DFT results

r²SCAN gives tetragonal Mg<sub>2</sub>Ru<sub>5</sub>SnSi<sub>2</sub> in No. 127 a Si 3p orbital occupancy per atom of 2.7 and an occupied Si 3p band centre relative to E<sub>F</sub> of -4.23 eV. r²SCAN predicts that tetragonal Zr<sub>3</sub>PdIn<sub>4</sub> in No. 123 has an In 5p orbital occupancy per atom of 2.2 and an occupied In 5p band centre relative to E<sub>F</sub> of -3.01 eV. r²SCAN predicts that monoclinic Cr<sub>2</sub>TiSe<sub>4</sub> in No. 12 has a Cr 3d orbital occupancy per atom of 4.8, an occupied Cr 3d band centre relative to E<sub>F</sub> of -2.75 eV, a Ti 3d orbital occupancy per atom of 2.8, an occupied Ti 3d band centre relative to E<sub>F</sub> of -2.17 eV, a Se 4p orbital occupancy per atom of 4.7 and an occupied Se 4p band centre relative to E<sub>F</sub> of -3.86 eV. r2SCAN+rVV10 predicts that C5H9CdClN2S3 in P-1, #2 has a N 2p orbital occupancy per atom of 3.8, a N 2p-band center vs. VBM (occupied states) of -3.21 eV, a H 1s orbital occupancy per atom of 0.6, a H 1s-band center vs. VBM (occupied states) of -5.52 eV, a Cd 4d orbital occupancy per atom of 10 and a Cd 4d-band center vs. VBM (occupied states) of -7.01 eV. r²SCAN predicts that tetragonal TiVMo<sub>4</sub> in No. 123 has a Ti 3d orbital occupancy per atom of 2.8, an occupied Ti 3d band centre relative to E<sub>F</sub> of -1.51 eV, a V 3d orbital occupancy per atom of 3.8, an occupied V 3d band centre relative to E<sub>F</sub> of -1.74 eV, a Mo 4d orbital occupancy per atom of 5.3 and an occupied Mo 4d band centre relative to E<sub>F</sub> of -2.25 eV. r²SCAN predicts that hexagonal Sc<sub>6</sub>ZnP<sub>2</sub> in No. 189 has a Sc 3d orbital occupancy per atom of 2.0, an occupied Sc 3d band centre relative to E<sub>F</sub> of -1.68 eV, a Zn 3d orbital occupancy per atom of 9.9, an occupied Zn 3d band centre relative to E<sub>F</sub> of -7.27 eV, a P 3p orbital occupancy per atom of 4.2 and an occupied P 3p band centre relative to E<sub>F</sub> of -3.73 eV. r²SCAN predicts that tetragonal La<sub>5</sub>AgAu<sub>4</sub> in No. 123 has a La 5d orbital occupancy per atom of 2.2, an occupied La 5d band centre relative to E<sub>F</sub> of -2.26 eV, a La 4f orbital occupancy per atom of 0.2, an occupied La 4f band centre relative to E<sub>F</sub> of -1.95 eV, an Ag 4d orbital occupancy per atom of 9.7 and an occupied Ag 4d band centre relative to E<sub>F</sub> of -5.05 eV. r²SCAN gives monoclinic Y<sub>8</sub>CoIr<sub>2</sub> in No. 12 an Y 4d orbital occupancy per atom of 2.0, an occupied Y 4d band centre relative to E<sub>F</sub> of -1.76 eV, a Co 3d orbital occupancy per atom of 8.0, an occupied Co 3d band centre relative to E<sub>F</sub> of -1.84 eV, an Ir 5d orbital occupancy per atom of 8.1 and an occupied Ir 5d band centre relative to E<sub>F</sub> of -2.92 eV. r²SCAN gives rhombohedral LaAu<sub>4</sub>Ga<sub>2</sub>Al in No. 166 a Ga 4s orbital occupancy per atom of 1.4, an occupied Ga 4s band centre relative to E<sub>F</sub> of -6.39 eV, a Ga 4p orbital occupancy per atom of 2.3, an occupied Ga 4p band centre relative to E<sub>F</sub> of -3.46 eV, an Al 3p orbital occupancy per atom of 2.3 and an occupied Al 3p band centre relative to E<sub>F</sub> of -4.83 eV. r2SCAN+rVV10 predicts that C6H12CoN8O8 in P-1 has a N 2p orbital occupancy per atom of 2.9, a N 2p-band center vs. VBM (occupied states) of -5.28 eV, a H 1s orbital occupancy per atom of 0.4 and a H 1s-band center vs. VBM (occupied states) of -7.48 eV. r²SCAN predicts that RhPTe in Pbca has a Te 5p orbital occupancy per atom of 4.0 and a Te 5p-band center vs. VBM (occupied states) of -3.76 eV. r²SCAN predicts that orthorhombic YScIr in No. 62 has an Y 4d orbital occupancy per atom of 2.0, an occupied Y 4d band centre relative to E<sub>F</sub> of -2.23 eV, a Sc 3d orbital occupancy per atom of 1.8, an occupied Sc 3d band centre relative to E<sub>F</sub> of -2.18 eV, an Ir 5d orbital occupancy per atom of 8.2 and an occupied Ir 5d band centre relative to E<sub>F</sub> of -2.80 eV. r²SCAN gives orthorhombic FeCoAlSi in No. 47 a Fe 3d orbital occupancy per atom of 7.2, an occupied Fe 3d band centre relative to E<sub>F</sub> of -2.15 eV, a Co 3d orbital occupancy per atom of 8.1, an occupied Co 3d band centre relative to E<sub>F</sub> of -2.53 eV, an Al 3p orbital occupancy per atom of 2.3 and an occupied Al 3p band centre relative to E<sub>F</sub> of -5.25 eV. r2SCAN+U gives tetragonal Cs<sub>3</sub>WF<sub>8</sub> in No. 121 a Cs 5p orbital occupancy per atom of 6.0, a Cs 5p-band center vs. VBM (occupied states) of -7.40 eV, a W 5d orbital occupancy per atom of 2.9, a W 5d-band center vs. VBM (occupied states) of -5.14 eV, a F 2p orbital occupancy per atom of 5.6 and a F 2p-band center vs. VBM (occupied states) of -4.14 eV. r²SCAN predicts that tetragonal U<sub>2</sub>Tc<sub>3</sub>Si<sub>5</sub> in No. 128 has a Si 3p orbital occupancy per atom of 2.6 and an occupied Si 3p band centre relative to E<sub>F</sub> of -3.79 eV. r2SCAN+rVV10 gives tetragonal Ag<sub>2</sub>MgInSe<sub>4</sub> in No. 82 an Ag 4d orbital occupancy per atom of 9.7, an occupied Ag 4d band centre relative to E<sub>F</sub> of -3.30 eV, an In 5s orbital occupancy per atom of 1.0, an occupied In 5s band centre relative to E<sub>F</sub> of -6.13 eV, an In 5p orbital occupancy per atom of 1.6 and a Se 4p orbital occupancy per atom of 4.8.